Calculated properties

amorphous In-Ga-Zn-O (In:Ga:Zn = 10:1:1), 11 non-hydroxyl O atoms (those within 4 Å of the defect) at interstitial H (charge +1; as a hydroxyl; nearest metals In at 2.6 Å, In at 2.7 Å, In at 2.8 Å, Ga at 3.0 Å and In at 3.2 Å) by DFT (r2SCAN) (remark: not checked against measurements; a learned potential made the glass; without the cell's charged background, about 0.2 eV higher per unit of positive charge) → average defect-induced change in the initial-state O 1s binding energy of the same atoms 0.13 eV
clean molybdenum (110) surface, reaction Mo(PhEt)2 → C16H19Mo* + H* (by C-H scission; Mo(PhEt)2 = bis(ethylbenzene)molybdenum) at a full inhibitor layer of acetic acid (bound by AcOH → C2H3O* + O* + ½ H2; 3.9 per nm²), less one molecule per cell,, cell footprint 1.54 nm² by optB88-vdW//r2SCAN+rVV10 (remark: not checked against measurements; an unconfirmed saddle; the adsorbed precursor is ionized, so this holds only at about one per cell; the inhibitors move aside, over an unknown barrier) → activation energy from the adsorbed state 0.51 eV
ThCr2Si2-type BaNi$_{2}$As$_{2}$, r2SCAN-relaxed structure by PBEsol + Boltzmann transport with a constant mean free path (remark: not checked against measurements) → transverse Lorentz-force magnetoresistance Δρ/ρ (mean over three axes, B × MFP = 100 T nm) 1.1 %, transverse Lorentz-force magnetoresistance Δρ/ρ (mean over three axes, B × MFP = 1000 T nm) 36 %, relative resistivity change from orbital motion in a longitudinal magnetic field, averaged over three axes at Bℓ = 100 T nm 0.26 %, relative resistivity change from orbital motion in a longitudinal magnetic field, averaged over three axes at Bℓ = 1000 T nm 8.6 %
clean Si(100)-p(2×2) buckled-dimer surface after addition of 6.8 Br atoms per nm², recoil ejection of Br from the surface, individual trajectory of bromine recoiling perpendicularly outward from the very top of the slab, initial kinetic energy 4.868 eV, 1 Br–Si bond to the surface, 0 K, 1.18 nm² cell by r2SCAN molecular dynamics → backward pull on the Br atom 16.15 fs into the trajectory 2.32 eV/Å, backward pull on the Br atom 34.85 fs into the trajectory 2.22 eV/Å, backward pull on the Br atom 53.53 fs into the trajectory 1.98 eV/Å, backward pull on the Br atom 81.35 fs into the trajectory 1.40 eV/Å, backward pull on the Br atom 121.1 fs into the trajectory 0.35 eV/Å
Si-Si bond oxidation in an aqueous medium with HO$_{2}$⁻ as the oxidant (silicon represented by a Si(SiH$_{3}$)$_{2}$(OH)-SiH$_{3}$ cluster), 1 further explicit water, etchant at 1 mol/L, multistep oxidation by PBE0-D3(BJ)/SMD//B3LYP-D4 (remark: this method missed its lab check; the vibrations don't confirm a saddle; with so few waters the separated reactants lie too high, so the etchant seems too reactive) → ΔG‡ of TS2 for Si–O formation with Si–Si cleavage, O–O cleavage and H transfer at 25 °C, measured from the separated reactants 1.8 kJ mol⁻¹
Co (cobalt) (space group Fm$\bar{3}$m, #225), cleavage fracture on (100) planes, cut across the 1.73 Å interlayer gap by DFT-PBEsol (remark: not checked against measurements) → ideal work of separation to form two surfaces relaxed with (1×1) periodicity 5.92 J m-2, unrelaxed cleavage energy (total for both faces) 5.99 J m-2, peak tensile stress in unrelaxed cleavage 39.0 GPa, separation δ at maximum traction 0.64 Å, unrelaxed work of separation per bond broken 0.56 eV
the gas-phase reaction GaF3 + H2O → GaF2(OH) + HF by ωB97M-V//PBE0-D3(BJ) (remark: not checked against measurements; the saddle lies below the separated products; the reactants first form a complex; the barrier from the reactants' complex may be much higher) → apparent enthalpy barrier of the single step at 298 K, relative to infinitely separated reactants -33.5 kJ mol⁻¹, ΔG^‡ at 298 K, 1 bar for one step, referenced to isolated reactants 7 kJ mol⁻¹, ΔG^‡ at 500 K, 1 bar for one step, referenced to isolated reactants 36 kJ mol⁻¹, ΔG^‡ at 700 K, 1 bar for one step, referenced to isolated reactants 64 kJ mol⁻¹
InGaZnO4 (R3m) with Si on 6.25% of the In sites (7.7×10²⁰ cm⁻³), crystal with Ga and Zn in separate layers, periodic array of neutral dopants, at the undoped r2SCAN lattice, no spin-orbit coupling by TASK on r2SCAN geometries (remark: the same calculation in HSE06 missed its lab check) → optical effective mass along the c axis (undoped host, rigid bands, same electron concentration) 0.414 m0, in-plane (⊥ c) electron optical mass for the rigid-band host at equal carrier concentration 0.396 m0
silanol-terminated SiO$_{2}$ (α-cristobalite, (101) face) with 4.9 single ≡Si–OH sites per nm², N atom (in a molecule with no bond to the surface; bonded to 2 C and Si; accepting an H bond from O) of intact adsorbed SiH3(NiPr2), adsorbate coverage of 0.61 per nm² by r2SCAN on r2SCAN+rVV10 geometries → ground-state q$_{Bader}$(N) -1.50 e, Bader atomic charge q(N) in the core-hole final state, hole charge counted -1.32 e, number of electrons gained by the adsorbate on core-hole formation from Bader analysis, which overestimates the charge transfer 0.09
free pair of neutral gallium and rubidium atoms, lowest potential curve found, separated-atom asymptote set to zero by scalar-relativistic MP2 (remark: not checked against measurements) → E$_{int}$ at R = 0.4 Å 3503.0 eV, E$_{int}$ at R = 0.45 Å 2503.1 eV, E$_{int}$ at R = 0.5 Å 1829.5 eV, E$_{int}$ at R = 0.6 Å 1048.5 eV, E$_{int}$ at R = 0.7 Å 579.4 eV, E$_{int}$ at R = 0.8 Å 337.0 eV
surface step [AlH$_{2}$(Me-amd)]_ads → [AlH$_{2}$]_ads + [Me-amd]_ads on the Ru(0001) facet, Me-amd: N,N'-dimethylacetamidinate by rev-vdW-DF2 (remark: this method missed its lab check) → activation energy (E$_{a}$) relative to the adsorbed reactant state 0.49 eV, TS energy vs. gas-phase reactant -3.12 eV
polar orthorhombic (Pca21) ZrO2 with Si on 6.25% of the cation sites, clamped to the polar phase's (111) plane at 0% biaxial strain, in its own lowest orientation, one quasi-random Zr30Si2O64 cell by DFT-PBEsol (remark: not checked against measurements) → shortest cell edge in the pseudocubic setting 5.040 Å, b$_{pc}$ (a$_{pc}$ ≤ b$_{pc}$ ≤ c$_{pc}$) 5.043 Å, largest of the three pseudocubic cell lengths 5.277 Å
the gas-phase reaction B(NMe2)(OiPr)2 → B(NMe2)(OiPr) + OiPr by a collision-limit estimate on r2SCAN-D4//PBE0-D3(BJ) (remark: not checked against measurements) → log₁₀ of the upper-bound high-pressure-limit rate coefficient in s⁻¹ at 200 °C -34.0, log₁₀ of the upper-bound high-pressure-limit rate coefficient in s⁻¹ at 300 °C -24.4, log₁₀ of the upper-bound high-pressure-limit rate coefficient in s⁻¹ at 400 °C -17.6
clean AlAs(110), band of the rock of CH3 bonded to C (the 2nd highest in wavenumber of 3 such; 2 modes per cell) at the reacting site after the step AsH2C(CH3)3(g) → AsHC(CH3)3* + H* (at two bonded surface atoms (bare Al and bare As)), cell covering 1.4 square nanometres by DFT-PBEsol (remark: the product may have lower forms) → intensity-weighted harmonic frequency ΣI_iω_i/ΣI_i 997 cm^-1
IrSi (space group Pnma), (101) surface, outer planes as cut: Si/Si/Si/Si at depths of 0.0/0.5/1.5/2.1 Å, axes: 5.6 × 3.3 × 6.3 Å by optB88-vdW//rev-vdW-DF2 (remark: not checked against measurements; the surface reconstructs far from this termination) → surface formation energy (at mid-range chemical potentials) 2.9 J m-2
amorphous InGaZnO$_{4}$ cooled from the melt at 3 K/ps, O atom (bonded to 1 In, 1 Ga and 1 Zn; 3.53 Å from the defect) at interstitial H (charge +1; as a hydroxyl; nearest metals Zn at 2.4 Å, Zn at 2.5 Å, In at 2.6 Å, Ga at 2.9 Å and In at 3.0 Å) by LAK on r2SCAN geometries (remark: such values missed their lab check; a learned potential made the glass; includes a lasting rearrangement of the glass) → ¹⁷O quadrupole coupling constant (C_Q) 4.30 MHz
wurtzite AlN (space group P63mc), vacancy of Al, charge 0, spin 3/2, about C3v symmetry, nucleus: N with 3 Al at 1.86 Å, 3.36 Å from the atom with the most spin by DD-PBE0 on HSE06 geometries → isotropic ¹⁴N hfcc 9.92 MHz, b(¹⁴N) in A∥ = a + 2b 8.56 MHz, ¹⁴N nuclear quadrupole coupling constant 3.59 MHz, Voronoi spin population of the atom 0.548 electrons
the reaction Ti(cyclo[CCHCHCHCH])Cl3* → TiCl3* + cyclo[CCHCHCHCH]* on Si-terminated C54-TiSi2(111) by rev-vdW-DF2 → d$_{TS}$(Ti-C), breaking bond 3.08 Å, rigid-slab imaginary frequency at the first-order saddle point, given as a positive number 25 cm^-1, total net Bader charge of the adsorbed species in the TS geometry -1.12 e, zero-point energy correction to the forward activation energy -0.07 eV
zincblende cadmium(II) sulfide, Sb at the S position by hybrid DFT (HSE06) (remark: a further charge may be stable; not checked against measurements) → minimum stable charge q$_{min}$ -1 e
[Te(HPO$_{4}$)(OH)$_{5}$]⁻(aq), octahedral, singlet, ligand bound by 1 phosphoryl O, protonated at phosphoryl O; ligand, in any protonation state: phosphate by B3LYP-D4/C-PCM with no outer waters → maximum harmonic frequency ω$_{max}$ 3727 cm^-1
single B_Si defect 4.6 Å beneath the Si-terminated NiSi$_{2}$(111) surface by BEEF-vdW on rescaled rev-vdW-DF2 geometries (remark: the same calculation in rev-vdW-DF2 missed its lab check on pure metals) → substitutional incorporation energy (B source: gaseous BH$_{3}$ minus 3/2 H$_{2}$, Si sink: crystalline Si) 0.64 eV
(32$\bar{5}$1) twin GB in TaN (WC prototype) by DFT (r2SCAN) → minimum N-N distance 2.59 Å, shortest nitrogen-tantalum distance 2.00 Å, minimum Ta-Ta distance 2.71 Å
180° ferroelectric domain wall lying in the (21$\bar{3}$0) plane of wurtzite Al$_{0.954}$Sc$_{0.046}$N, IDB* model, kink interval 2½ cells, step mechanism: kink motion, random configurations: 1, sites: 216 by LDA on r2SCAN+rVV10 geometries (remark: not checked against measurements) → domain wall energy per unit area 267 mJ/m²
reaction Cu(iPr-amd)* → Cu* + iPr-amd* on Al-terminated θ-CuAl2(001) precovered with 3.8 CH3 per nm², 1.83 nm² cell, iPr-amd: N,N'-diisopropylacetamidinate by harmonic transition-state theory on rev-vdW-DF2 (remark: this method missed its lab check on clean surfaces' barriers; the surface itself rearranges; the layer rearranges into a lower form than its reference; the search may have missed a lower arrangement of the layer; may be too fast, as any rise to the separated fragments isn't counted) → log₁₀ of the forward rate constant k$_{f}$ (s⁻¹) at 200 °C 4.0, log₁₀ of the forward rate constant k$_{f}$ (s⁻¹) at 300 °C 5.4, log₁₀ of the forward rate constant k$_{f}$ (s⁻¹) at 400 °C 6.4, base-10 logarithm of the reaction probability per incident gas molecule at 300 °C, if not blocked by the layer 0.0